At the optB86b-vdW level, monolayer SnSe2 on a polar monolayer of α-In2Se3-type In2Te3 (2×2 on √3×√3 cells, rotated by 30°, the polar layer strained to fit, as the polar layer's dipole switches from away from SnSe2 to toward it) (remark: not checked against measurements; rough, as the gap is nearly or fully closed; sensitive to the choice of valence shells) shows a change in areal energy density of 0.38 meV/Å².
According to HSE06-D3(BJ) on r²SCAN+rVV10 geometries, a SnS₂ monolayer on a polar CuGaP₂Se₆ monolayer (√3×√3 on 1×1 cells, rotated by 30°, the polar layer strained to fit, as the polar layer's dipole switches from away from SnS2 to toward it) (remark: not checked against measurements; probably too large, from the D3 term) has a change in areal energy density of -2.79 meV/Å².
At the optB86b-vdW level, a single ZrSe₂ sheet on a polar monolayer Ga₂Se₃ substrate of the α-In₂Se₃ structure type (1×1 on 1×1 cells, the polar layer strained to fit, as the polar layer's dipole switches from away from ZrSe2 to toward it) (remark: not checked against measurements; rough, as the gap is nearly or fully closed; sensitive to the choice of valence shells) shows a change in areal energy density of 0.53 meV/Å².